Computed values

At the PBE0-D3(BJ)/SMD//B3LYP-D4 level, the Si-O bond of Si(OH)2-O in the Si(OH)2O(SiH2O)3 ring broken by aqueous HF, as a cluster model of SiO2 (3 further explicit waters, etchant at 1 mol/L, associative path) (remark: this method missed its lab check; in ωB97M-V/SMD it lies below a neighboring minimum, so is no barrier from that side) shows a ΔG‡(TS2, H transfer) measured from the separated reactants at 25 °C of 33.8 kJ mol⁻¹.
At the RPBE on rescaled r²SCAN geometries level, He bound to the N vacancy in TiAlN2 (I4_1/amd) (remark: not checked against measurements) shows a log10 of the vacancy concentration per host atom required to trap 50% of the He at 100 °C of -19.8, a log10 of the vacancy concentration per host atom required to trap 50% of the He at 400 °C of -11.2 and a log10 of the vacancy concentration per host atom required to trap 50% of the He at 800 °C of -7.2.
At the r2SCAN level, an O atom (bonded to 2 In and 2 Ga; 2.81 Å from the defect) at an O vacancy (charge 0; the missing O was bonded to 1 In and 2 Ga; nearest metals In at 1.4 Å, Ga at 1.8 Å, Ga at 2.3 Å, In at 3.5 Å and In at 3.5 Å) in amorphous In-Ga-Zn oxide (In:Ga:Zn = 3:1:1) (remark: such values missed their lab check; a learned potential made the glass; it may ionize in a larger cell) shows a C_Q (e²qQ/h) of ¹⁷O of 2.61 MHz and an EFG tensor asymmetry of 0.47.
At the r²SCAN ΔSCF on r²SCAN+rVV10 geometries level, a Cl atom (bonded to Al; one of 2 alike) of intact adsorbed AlCl3 on fluorinated monoclinic HfO2(-111) surface (18.3 F/nm²) (coverage 0.76 per nm²) (remark: not checked against measurements; the surface is metastable, as it has a lower form; a bond of the surface opens) shows a Cl 2p3/2 core-electron binding energy shift (ΔCEBE) relative to Cl bound to Al in an isolated AlCl3 molecule of -0.71 eV, an initial-state contribution to the chlorine 2p3/2 chemical shift from chlorine bonded to aluminum in AlCl3 vapour of 0.06 eV and an electronic relaxation part of the chlorine 2p3/2 XPS shift, referenced to Cl attached to Al in AlCl3 vapour of -0.77 eV.
According to r²SCAN on HSE06 geometries, a Zn-on-Ge substitution (Zn_Ge) in argutite (germanium oxide) (charge -1, spin 1/2, about D2h symmetry, nucleus: Zn with 6 O at 1.95 to 2.02 Å, part of the defect and with the most spin) (remark: the isotropic part lacks core polarization) has a ⁶⁷Zn isotropic hyperfine interaction A_iso of -47.9 MHz and an axial component (A∥ − A_iso)/2 of the ⁶⁷Zn hyperfine tensor of -23.4 MHz.
At the binary-encounter-Bethe (BEB) theory on G0W0 levels//ωB97X-D3(BJ) level, gaseous LaMe2(OH) (name: hydroxodimethyllanthanum) (remark: not checked against measurements) shows a peak total electron-impact ionisation cross-section of 16.2 Å² and an incident electron energy at maximum ionization cross section of 68 eV.
At the r²SCAN on HSE06 geometries level, Li on Al's site next to Zn on Al's site in wurtzite AlN (P63mc) (charge 0, spin 3/2, about Cs symmetry, nucleus: N with 3 Al at 1.89 to 1.92 Å and 1 Li at 2.13 Å, with the most spin, mean of 2 alike) (remark: in a test radical the isotropic part was over 25% off the all-electron value) shows a ¹⁴N isotropic hyperfine coupling constant of 13.0 MHz and a nitrogen-14 anisotropic hyperfine parameter (A∥ − a)/2 of 10.8 MHz.
According to PBEsol, BaZrO3 (perovskite, 8 f.u.) with 1 Mg-for-Zr and 2 Ta-for-Zr substitutions (lowest arrangement found, stress-free, space group P4/m, pseudocubic axes a ≤ b ≤ c) (remark: not checked against measurements) has a lattice parameter a of 4.140 Å, a b-axis length of 4.142 Å, a c lattice parameter of 4.142 Å, a volume per f.u. of 71.03 Å3 and an average bond angle at anions shared by neighboring octahedra of 175.3 degrees.